First-principles data

According to DFT (PBE), Ga₃MnO₆ (P1̄, No. 2) has a mass density of 5.36 g/cm³, a formation energy ΔEcp relative to the most competing phases of 32 meV per atom and an E_coh of 4.80 eV atom⁻¹.
According to DFT (PBE), BiTlS₂ (Fd3̄m, No. 227) has a mass density of 7.19 g/cm³, a formation energy ΔEcp relative to the most competing phases of 16 meV per atom and an E_coh of 3.07 eV atom⁻¹.